Q: What does r²SCAN with a full core hole give for an O atom (neighbours Ga at 1.77 Å (which has 4 O), Ga at 1.86 Å (4 O), In at 2.10 Å (5 O); 3.3 Å from the defect) at an O vacancy (charge +2; the missing O was bonded to 1 In and 2 Ga; nearest metals Ga at 2.1 Å, In at 2.2 Å, Ga at 2.4 Å, Zn at 3.0 Å and Ga at 3.0 Å) in melt-quenched amorphous InGaZnO₄ (quench rate 270 K/ps) (remark: such values missed their lab check; a learned potential made the glass; includes a lasting rearrangement of the glass)?
A: The shift of the onset of the O K-edge absorption (relative to the same atom without the defect) is -0.10 eV and the shift of the centroid of the O K-edge absorption (relative to the same atom without the defect) is -0.10 eV.

Task: estimate the LAK with a full core hole on r²SCAN geometries result for an O atom (of a hydroxyl; neighbours Zn at 2.03 Å (which has 5 O), In at 2.11 Å (6 O), Zn at 2.23 Å (6 O); H at 0.967 Å; 0.97 Å from the defect) at interstitial H (charge +1; as a hydroxyl; nearest metals Zn at 2.4 Å, In at 2.4 Å, Zn at 2.5 Å, Zn at 2.7 Å and Zn at 2.7 Å) in In-Ga-Zn oxide (amorphous, 1:3:2 metal atomic ratio) (remark: such values missed their lab check; a learned potential made the glass).
Answer: shift of the onset of the O K-edge absorption (relative to the same atom without the defect) 1.53 eV and shift of the centroid of the O K-edge absorption (relative to the same atom without the defect) 0.80 eV